Computed values

With BLYP, we obtain for the (110) thortveitite-type In2Ge2O7 surface (space group C2/m, No. 12) (15.9 Å film) (remark: doubtful: it includes the strain energy of another functional's geometry) a surface energy per unit area of 0.57 J/m².

With DFT (r2SCAN), we obtain for an antimony-on-arsenic substitution in famatinite-type Cu3AsSe4 (1 in 4) (remark: doubtful: it includes the strain energy of another functional's geometry) a substitution energy E_sub of -0.27 eV.

With PET-OMat-S (machine-learned potential), we obtain for Si3Ge5 (space group P-43m) a mean atomic volume of 22.4 A^3/atom.

With DFT (r2SCAN), we obtain for the (11-20) FeMnSSe surface (space group R3m, No. 160) (7.0 Å film) (remark: doubtful) a WF of 4.78 eV.

Calculations on a (001) film of SiO2 (about 9 Å thick, with Se for the outermost O) with HSE06@PBE yield a computed direct band gap of 3.525 eV.

Calculations on TaNbW2Se3S5 (space group Pm) with PBE+D3(BJ) yield a formation energy of -0.92 eV per atom.

With optB86b-vdW, we obtain for GeSiCSn (space group R3m, No. 160) a density of states within about 0.2 eV of the Fermi energy of 0.048 states/eV per atom.

Calculations on Pd4Se3O (space group I-42m, No. 121) with MACE-MPA-0 (machine-learned potential) yield a formation energy of -0.33 eV per atom.

With PW91, we obtain for a neutral oxygen vacancy defect (next to 1 Hf and 2 Sn) in HfSnO4 (space group Cmmm, No. 65) (24-atom cell, from the pure elements) a formation energy of 3.95 eV.

Calculations on the (10-10) Hf2ZrC3 surface (space group P-3m1, No. 164) (11.4 Å film) with optB88-vdW yield a density of states within about 0.2 eV of the Fermi energy of 0.509 states/eV per atom.

Calculations on the (010) TiVS2 surface (space group Pmc21, No. 26) (17.4 Å film) with DFT-PBEsol yield a WF of 2.98 eV.

Calculations on ordered Zr0.5Ti0.5Si (space group Pmc21, No. 26) with DFT-PBE yield a unit cell dimension a of 3.729 Å, a b lattice parameter of 5.179 Å, a c-axis lattice parameter of 6.810 Å, a density of 4.930 g/cm3, a mean distance to the closest neighbouring atom of 2.550 Å and a minimum atomic pair distance r_min of 2.440 Å.

Calculations on the (110) zincblende AlN surface (4.7 Å film) with WC yield an electron affinity χ of 3.59 eV. In the lab, AlN (P63mc) shows an electron affinity of 1.9 eV.

With DFT-PBEsol, we obtain for a silver-on-magnesium substitution (next to 3 S and 1 Se) in Mg3S2Se (space group P3m1, No. 156) (1 in 12) a unit cell dimension a of 4.037 Å, a c-axis lattice parameter of 10.06 Å, an average nearest-neighbor distance at the 4-coordinate dopant site of 2.519 Å and an atomic volume change ΔΩ/Ω_0 of -0.062 %.

Calculations on the (11-20) surface of Sn3CGe2 (space group P3m1) (8.3 Å film) with PBE+rVV10L (remark: doubtful: it includes the strain energy of another functional's geometry) yield a surface energy per unit area of 0.61 J/m².

With DFT-PBEsol, we obtain for a chlorine-on-tellurium substitution in Mn3Se2Te (space group P-3m1, No. 164) (1 in 6) a unit cell dimension a of 3.795 Å, a c-axis lattice parameter of 9.321 Å, an average nearest-neighbor distance at the 6-coordinate dopant site of 2.976 Å and an atomic volume change ΔΩ/Ω_0 of -2.156 %.